Calculations on an O vacancy with added NH near the interface of amorphous SiO2 on amorphous InGaZnO4 (6.4 Å into the amorphous InGaZnO4 from interface 1) with r²SCAN (remark: one site in one model; shallow levels aren't counted; the passivant doesn't stay bonded at the defect; includes a wider rearrangement of the stack) yield a stable charge with the Fermi level at the VBM of amorphous InGaZnO4 of 4 e and a stable charge with the Fermi level at the CBM of amorphous InGaZnO4 of 0.00 e.